Computed values

β-Si3N4(0001) with 6.0 OH and 6.0 NH per nm², etch step (*N)Si(OH)3 + H2O(g) → *NH + Si(OH)4(g) (H2O breaking the last Si-N back bond, with a neighbouring group of the surface as the proton's relay; once the site has reacted with 2 H2O), 1.50 nm² cell
functional: transition-state theory on r2SCAN+rVV10
remark: this method missed its lab check on barriers; the reference surface relaxed to a lower form; the surface is metastable, as it has a lower form
base-10 logarithm of the reaction rate in s⁻¹ per unoccupied site, starting from the gaseous reactant at 1 Torr and 25 °C: -17.3
base-10 logarithm of the reaction rate in s⁻¹ per unoccupied site, starting from the gaseous reactant at 1 Torr and 250 °C: -9.7
base-10 logarithm of the reaction rate in s⁻¹ per unoccupied site, starting from the gaseous reactant at 1 Torr and 600 °C: -5.6
base-10 logarithm of the first-order rate constant in s⁻¹ for reaction of the adsorbed reactant at 25 °C: -16.9
base-10 logarithm of the first-order rate constant in s⁻¹ for reaction of the adsorbed reactant at 250 °C: -4.8
base-10 logarithm of the first-order rate constant in s⁻¹ for reaction of the adsorbed reactant at 600 °C: 1.6

α-Al2O3 (R-3c), C on O's site, net spin 1 μB at charge -1 and 0 μB at charge -2, in a metastable form at charge -2
functional: HISS
remark: such values missed their lab check
reorganization energy in charge state -1, from the optimized geometry of charge state -2: 1.40 eV
Huang–Rhys factor for lattice relaxation after the charge-state change -2 → -1, evaluated in charge state -1: 18
effective phonon energy ħΩ in charge state -1, along the -1/-2 configuration coordinate: 70 meV
reorganization energy in charge state -2, from the optimized geometry of charge state -1: 1.37 eV
Huang–Rhys factor for lattice relaxation after the charge-state change -1 → -2, evaluated in charge state -2: 18
effective phonon energy ħΩ in charge state -2, along the -1/-2 configuration coordinate: 69 meV

H_i defect in amorphous In-Sc oxide, cation ratio In:Sc = 5:1, charge +1, as a hydroxyl whose O is bonded to Sc at 2.11 Å, In at 2.16 Å, with the next O 1.66 Å from H
functional: r2SCAN
remark: a learned potential made the glass; this method's wavenumbers just missed their lab check
harmonic O-H stretching frequency: 2987 cm⁻¹
bond length d(O-H): 1.001 Å
QTAIM charge of H: 0.62 e

N at the Σ5 (001) twist grain boundary in fcc Ir, most stable interstitial site, one solute atom per 0.74 nm²
functional: r2SCAN
remark: this method missed its lab check
segregation energy relative to an interstitial site in bulk Ir (negative = favorable segregation): -1.57 eV

Mo3Si (Pm-3n, No. 223), Sn impurity, rich limits set by the pure elements or spontaneous vacancies, ignoring other compounds
functional: r2SCAN
remark: not checked against measurements
equilibrium activation energy for diffusion by the interstitial mechanism, relative to its most stable site (Mo-rich limit): 10.51 eV
equilibrium activation energy for diffusion by the interstitial mechanism, relative to its most stable site (Si-rich limit): 9.18 eV

*SiH3N(C(CH3)(NCH(CH3)2))(CH(CH3)2) → *iPr-amd + *SiH3 step on cobalt (0001), iPr-amd: N,N'-diisopropylacetamidinate
functional: harmonic transition-state theory on rev-vdW-DF2
remark: this method missed its lab check on barriers; a lower, chelated state may have been missed; the path may rise further; it probably has a faster way to split; only an estimate, as no saddle converged; further bonds break past the saddle
log₁₀ of the forward rate constant k_f (s⁻¹) at 200 °C: 8.4
log₁₀ of the forward rate constant k_f (s⁻¹) at 300 °C: 8.8
log₁₀ of the forward rate constant k_f (s⁻¹) at 400 °C: 9.2

an extra K atom in amorphous Ti42Si8N50, relaxed from the largest voids, mean over sites
functional: r2SCAN
remark: this method missed its lab check; a learned potential made the glass; other atoms move most in some hops; single hops understate the barrier to diffusion
E_m of the easiest single hop: 2.71 eV
dissolution energy at the saddle point of the lowest-barrier hop, relative to bulk K: 3.61 eV

α-cristobalite SiO2(101) with a single-silanol surface concentration of 4.9 × 10¹⁴ cm⁻², reaction O-Ti(C5Me5)(OMe)2* + H2O → O-Ti(C5Me5)(OH)(OMe)* + MeOH (co-reactant's ligand exchange; following O-H* + Ti(C5Me5)(OMe)3 → O-Ti(C5Me5)(OMe)2* + MeOH; the grafted Ti is bonded to one O of the surface), 1.63 nm² cell
functional: r2SCAN+rVV10
post-reaction bond distance R(Ti-O) of the newly formed bond: 1.92 Å
post-reaction bond distance R(H-O) of the newly formed bond: 0.98 Å